Calculated properties

Formula & Space group & Method & Result \\
\hline
monoclinic Zn$_5$Sb$_2$Br$_4$ & #5 & r²SCAN+rVV10 & ρ 4.75 g/cm³; cohesive energy of the solid 2.34 eV/atom \\
monoclinic Pb$_2$DyTaO$_6$ & #5 & PBEsol & ρ 9.85 g/cm³ \\
tetragonal Cr$_3$Mn$_2$ZnSi$_9$ & #107 & r2SCAN & ρ 5.59 g/cm³; cohesive energy of the solid 4.23 eV/atom; density of states at the Fermi level 0.069 per eV per atom \\
HfZrSiI2 & P3m1 & r²SCAN+rVV10 & ρ 6.80 g/cm³; signed distance to the hull of all other phases (positive above) 109 meV per atom; cohesive energy of the solid 5.01 eV/atom; density of states at the Fermi level 0.33 per eV per atom \\
hexagonal scandium oxychloride & #187 & r²SCAN+rVV10 & ρ 3.02 g/cm³; signed distance to the hull of all other phases (positive above) 266 meV per atom; cohesive energy of the solid 5.87 eV/atom \\
cubic YPdCu$_4$ & #216 & r2SCAN & ρ 8.65 g/cm³; signed distance to the hull of all other phases (positive above) -18 meV per atom; cohesive energy of the solid 4.32 eV/atom; density of states at the Fermi level 0.65 per eV per atom \\
Sr2MgMoO6 & P21/c & r²SCAN+U & ρ 5.28 g/cm³ \\
tetragonal K$_2$SnI$_6$ & #87 & r²SCAN+rVV10 & ρ 4.38 g/cm³; signed distance to the hull of all other phases (positive above) 12 meV per atom; cohesive energy of the solid 2.53 eV/atom \\
tetragonal KPtAg & #123 & r2SCAN & ρ 5.54 g/cm³; signed distance to the hull of all other phases (positive above) 773 meV per atom; cohesive energy of the solid 2.53 eV/atom; density of states at the Fermi level 0.98 per eV per atom \\
monoclinic Rb$_8$Ge$_3$S$_8$ & #8 & r²SCAN+rVV10 & ρ 3.20 g/cm³; cohesive energy of the solid 3.38 eV/atom \\
half-Heusler TaCoSb & - & r2SCAN & ρ 11.54 g/cm³; signed distance to the hull of all other phases (positive above) 214 meV per atom; cohesive energy of the solid 5.16 eV/atom; density of states at the Fermi level 0.95 per eV per atom \\
monoclinic CuPtO$_2$ & #12 & r2SCAN & ρ 9.03 g/cm³; cohesive energy of the solid 4.17 eV/atom; density of states at the Fermi level 0.035 per eV per atom \\
tetragonal ThCu$_2$Sn$_2$ & #129 & r2SCAN & ρ 9.54 g/cm³; signed distance to the hull of all other phases (positive above) 12 meV per atom; cohesive energy of the solid 4.42 eV/atom; density of states at the Fermi level 0.22 per eV per atom \\
tetragonal Ca$_3$Cu$_2$N$_3$ & #139 & PBE & ρ 3.84 g/cm³; signed distance to the hull of all other phases (positive above) 11 meV per atom; cohesive energy of the solid 4.12 eV/atom; density of states at the Fermi level 0.56 per eV per atom \\
tetragonal hafnium monohydride & #131 & r2SCAN & ρ 12.07 g/cm³; signed distance to the hull of all other phases (positive above) -13 meV per atom; density of states at the Fermi level 0.35 per eV per atom \\
orthorhombic LiIO$_2$F$_2$ & #63 & r²SCAN+rVV10 & ρ 4.37 g/cm³; signed distance to the hull of all other phases (positive above) 6 meV per atom; cohesive energy of the solid 3.32 eV/atom \\